Computed values

amorphous SiO2 with 4.1×10¹⁴ OH/cm², H2 adsorbed on a full inhibitor layer of ethanol (bound by EtOH + OH* → C2H5O* + H2O; 3.4 per nm²), 1.45 nm² cell, gas at 10 Pa / transition-state theory on ωB97M-V//r²SCAN+rVV10 (remark: r2SCAN+rVV10 missed its lab check on layers' densities and losses; one patch of a glass that a learned potential made; the slab has a lower form) / log10 θ_eq of the intact molecule at 250 °C, neglecting reactions: -6.8